Computed values

| Compound | Symmetry | Case | Theory | Remark | Result |
|---|---|---|---|---|---|
| Yb₅Si₃ | P6₃/mcm, hexagonal | (101̄1) face, slab thickness = 4.8 Å | DFT-PBEsol | - | surface energy 1.0 J/m2 |
| ScTiGe₄ | Amm2, orthorhombic | (010) face, slab thickness = 5.6 Å | DFT (r2SCAN) | - | work function 4.4 eV |
| YZnRhGe2 | I-4m2 | (100) surface, 6.0 Å film | rMS-RPBEl | - | work function 4.1 eV |
| InAl₂P₂Sb | Imm2, orthorhombic | (010) face, slab thickness = 12.4 Å | DFT (r2SCAN) | - | surface energy 0.7 J/m2 |
| Ag₅Cu₄ | P31m, trigonal | (101̄0) face, slab thickness = 8.3 Å | hybrid DFT (HSE06) | - | computed band gap 0.0 eV |
| Ga₄As₃Sb | Pmm2, orthorhombic | germanium incorporated on the arsenic sublattice (Ge_As) (site 1 of 2), 1/12 substitution | hybrid DFT (HSE06) | doubtful: it includes the strain energy of another functional's geometry | substitution energy 1.4 eV |
| Ga₃Al₄BN₈ | Cm, monoclinic | indium incorporated on the gallium sublattice (In_Ga) (site 2 of 2), 1/12 substitution | DFT (r2SCAN) | doubtful: the cell isn't fully relaxed | substitution energy 2.0 eV |
| cubic yttrium(III) oxide | Ia3̄, cubic | cadmium incorporated on the yttrium sublattice (Cd_Y) (site 1 of 2), 1/16 substitution | TASK | - | net spin moment of the cell 1 μB; largest spin moment on one atom 0.118 μB |